Calculated properties

| formula | symmetry | theory | result |
|---|---|---|---|
| NbV5Ru6 | Cmmm | r2SCAN meta-GGA | dNN(V–Ru) 2.58 Å; dNN(Nb–Ru) 2.67 Å |
| C12H14CaN4O8 | C2/c | r2SCAN+rVV10 shifted to the HSE06 gap | refractive index n at 45° from [100] (λ = 589 nm) 1.63; n (E ∥ b, λ = 589 nm) 1.66; refractive index (589 nm, 22° from c) 1.82 |